Within PBEsol, RuNi3(100) surface (space group Pmmn) (8.2 Å thick layer) is found to have a work function φ of 5.25 eV.
Within PET-OMat-S (machine-learned potential), Fe3CoB2 (space group Fmm2) is found to have a compression modulus of 234 GPa.